Simulation summary

TiSi2 (space group Fddd), randomly placed W atoms on Ti sites, 11.9 per 100 lattice sites, or 36% of the Ti sites by LDA on PBEsol geometries → density of states at the Fermi level 0.35 states/(eV atom)
an O vacancy near the interface of HfO2/SiO2 on Si(001) (model 2), 3.7 Å into the amorphous HfO2 from interface 3, the second interface of SiO2 with HfO2, at a site bonded to 3 Hf by TASK (remark: one site in one model; a metastable level in HSE06; a lower structure may be missing; the same calculation in HSE06 missed its lab check) → transition level above valence band of Si (+2/+1) 0.95 eV
C₂H₅(ads) → CH₃CH(ads) + H(ads) on RuAl(110) with mixed Al/Ru termination by optB88-vdW//rev-vdW-DF2 (remark: the same calculation in rev-vdW-DF2 missed its lab check) → activation barrier from the adsorbed reactant 0.25 eV
cubic PbSe (space group Fm3̄m), cleavage fracture on (100) planes, interlayer spacing 3.09 Å at the cut, mixed Pb/Se termination on both faces by DFT-r2SCAN → traction (at a rigid opening of 1.4 Å) 2.00 GPa, traction (at a rigid opening of 1.9 Å) 1.02 GPa, traction (at a rigid opening of 2.6 Å) 0.36 GPa, traction (at a rigid opening of 3.6 Å) 0.08 GPa